First-principles data

1. Sr2CN2F2 in P-3m1, (11-20) surface, 6.0 Å film: HISS E_vac − E_CBM 0.9 eV
2. Y3ScIn4 in #123: GGA-PBEsol DOS near E_F (about ±0.2 eV) 0.535 states/eV per atom, G_Hill 26.34 GPa, aggregate Young's modulus Y (VRH) 69.71 GPa, elastic constant C11 76.51 GPa, elastic constant C12 59.15 GPa, elastic constant C13 60.29 GPa
3. Zr3NiCu2Al3 in #157, silver-on-copper substitution (Ag_Cu), site fraction 1/6: GGA-PBEsol DOS near E_F (about ±0.4 eV) 0.589 states/eV per atom
4. Ga4AlP3Sb2 in Cm, neutral P-on-Ga antisite (site 2 of 4), 30-atom cell, from the pure elements: HSE (remark: doubtful: it includes the strain energy of another functional's geometry) formation enthalpy 2.4 eV
5. Rh3Bi2Se2 in C2/m: PET-OMAD-S (machine-learned potential) K_0 71 GPa
6. IrNiSi4 in #166, (11-20) slab, t_film = 3.9 Å: r²SCAN work function Φ 4.8 eV
7. Co7Ni2Cu in #156: HSE (remark: doubtful: it includes the strain energy of another functional's geometry) heat of formation 0.0 eV/atom
8. VSnSSe3 in #6, freestanding sheet, layer number N = 1: LDA (remark: doubtful) work function Φ 5.6 eV
9. CuAl2-type Ta2Ni in I4/mcm, Al substituting for Ni, 1 in 8: PET-OMat-S (machine-learned potential) ΔE_sub 0.5 eV
10. Mg2SnSiN4 in P2221: GGA-PBEsol G_Hill 73.98 GPa, aggregate Young's modulus Y (VRH) 190.8 GPa, isotropic Poisson ratio (VRH) 0.289
11. WRuCu2Al6 in Amm2: PET-OMAD-S (machine-learned potential) K_0 138 GPa
12. W2Co3Pt4 in #12: GGA-PBEsol lowest zone-center optical phonon frequency (negative if imaginary) 82.95 1/cm
13. TaNbC in #156: GGA-PBEsol calculated band gap 0.0 eV
14. NbTi5C6 in C2/m: r²SCAN DOS near E_F (about ±0.4 eV) 0.199 states/eV per atom
15. Y2GaTe in #63, (001) slab, t_film = 8.2 Å: r²SCAN+SOC calculated band gap 0.0 eV
16. Pt2NiCu5 in #55, neutral vacancy on the copper sublattice (V_Cu) (site 2 of 3), cell size N_atoms = 32: r²SCAN+rVV10 DOS near E_F (about ±0.4 eV) 0.732 states/eV per atom
17. Sr3Cu4Al2 in #12, barium-on-strontium substitution (Ba_Sr) (15-fold site), site fraction 1/9: HSE ΔE_sub 0.2 eV
18. CsScHgF6 in #149, oxygen-on-fluorine substitution (O_F), 16.7% O-doped: GGA-PBEsol total spin magnetic moment of the cell 1 Bohr magnetons, maximum spin magnetic moment on a single atom 0.783 Bohr magnetons
19. TaTi3Si4 in #36: r²SCAN DOS near E_F (about ±0.4 eV) 0.443 states/eV per atom, ΔE_mix vs. Pnma TiSi and Pnma TaSi -19.74 meV per atom
20. Na4AuCoO5 in #63, neutral vacancy on the sodium sublattice (V_Na) (4-fold site), cell size N_atoms = 44: r²SCAN total spin magnetic moment of the cell 17 Bohr magnetons, maximum spin magnetic moment on a single atom 2.941 Bohr magnetons
21. TiCoNiZn in #216: GGA-PBEsol DOS near E_F (about ±0.4 eV) 0.760 states/eV per atom
22. Pt2NiCu2Al7 in Cm, neutral Cu vacancy (next to 5 Al and 3 Ni), 36-atom cell: GGA-PBEsol DOS near E_F (about ±0.4 eV) 0.430 states/eV per atom
23. HgSbP in #156, sulfur-on-phosphorus substitution (S_P), site fraction 1/24: GAM DOS near E_F (about ±0.4 eV) 0.298 states/eV per atom
24. Ag6SiSO8 in #141, germanium-on-silver substitution (Ge_Ag) (4-fold site), site fraction 1/12: r²SCAN calculated largest gap near E_F 0.506 eV, calculated HOMO-LUMO energy gap ΔE_HL 0.000 eV
25. IrCo2AgAl4 in #166, (11-20) slab, t_film = 8.4 Å: HSE (remark: doubtful: it includes the strain energy of another functional's geometry) specific surface energy 1.5 J/m^2
26. scheelite-type calcium molybdate in #88, (001) slab, t_film = 8.5 Å: GGA-PBEsol ionisation energy 7.4 eV
27. YZrGe, (100) film, about 8 Å thick (on the ordered crystal's own axes): LDA calculated band gap 0.0 eV
28. haydeeite (MgH6Cu3O6Cl2), neutral vacancy on the oxygen sublattice (V_O), cell size N_atoms = 36: r²SCAN avg. 1NN radial relaxation around the defect (+ outward, − inward) -1.107 Å, maximum host-atom displacement 1.262 Å
29. Ta3Si in #82, (100) slab, t_film = 10.2 Å: HSE DOS near E_F (about ±0.2 eV) 0.506 states/eV per atom
30. ZrSc3N4 in Pm-3m, P substituting for N (next to 6 Sc), 1 in 16: rVV10 (remark: doubtful: it includes the strain energy of another functional's geometry) ΔE_sub 3.1 eV
31. Gd2O2Te (gadolinium oxytelluride) in #139, (101) slab, t_film = 3.7 Å: PBEsol+SOC E_vac − E_CBM 2.5 eV
32. MgSc2ZrO in #10, fluorine-on-oxygen substitution (F_O), site fraction 1/6: GGA-PBEsol DOS near E_F (about ±0.4 eV) 0.666 states/eV per atom